{"compound": "zinc-blende BN", "system": "Mg on the B site (MgB)", "method": "HSE06 hybrid DFT", "remark": "not checked against measurements", "emission width at 300 K (electron capture at charge 0) [eV]": 0.57}